Calculated properties

Formula, System, Theory, Remark, Result
α-cristobalite SiO2(101) with 4.9 Q3 silanols per nm², "etch step (*O)3Si(OH) + HBr(g) → (*O)3SiBr + H2O(g) (HBr replacing OH), 1.63 nm² surface cell", ωB97M-V//r2SCAN+rVV10 with a CCSD(T) cluster correction, r2SCAN+rVV10 missed its lab check on barriers, activation barrier (from the adsorbed state) 1.07 eV; transition-state energy (relative to the separated reactants) 0.81 eV; reverse barrier (from the adsorbed products) 1.00 eV
amorphous InGaZnO4 with a low mass density of 5.53 g cm⁻³, "O atom (bonded to 1 In, 1 Ga and 1 Zn; 2.90 Å from the defect) at an O vacancy (charge +2; the missing O was bonded to 1 Ga and 2 Zn; nearest metals Zn at 2.2 Å, Ga at 2.3 Å, Zn at 2.5 Å, Zn at 3.1 Å and Ga at 3.7 Å)", LAK on r2SCAN geometries, such values missed their lab check; a learned potential made the glass, quadrupole coupling C_Q of ¹⁷O 4.64 MHz
reaction Ru(C6H6)(tmm)* → Ru(cyclo[CCHCHCHCHCH])(tmm)* + H* on Ru(0001), tmm: trimethylenemethane, harmonic transition-state theory on RPBE//rev-vdW-DF2, "the reactant is unbound in this method, so this means little", log10 of the forward rate constant in s⁻¹ (200 °C) 6.0; log10 of the forward rate constant in s⁻¹ (300 °C) 7.2; log10 of the forward rate constant in s⁻¹ (400 °C) 8.0